{"formula": "Al2Cl3F3", "sg": "Fmmm", "xc": "PW91", "remark": "doubtful: it includes the strain energy of another functional's geometry", "formation energy per atom [eV/atom]": -2.34}